Crystal & System & Method & Remark & Shortest Al–N bond length [angstrom] & Al-N bond length (max) [angstrom] & Al–F bond length [angstrom] \\
\hline
AlN(0001) with 75% F coverage relative to the top-layer Al sites & surface Al atom (bonded to 3 N and F; 1.8 Å below the adsorbate-free surface's top heavy atom; one of 2 alike) beside intact adsorbed HBr, θ = 1.00 nm⁻² & r2SCAN+rVV10 & the slab has an unscreened polarization field; at best metastable, as a reacted form is lower; a bond of the surface opens & 1.87 & 1.91 & 1.92 \\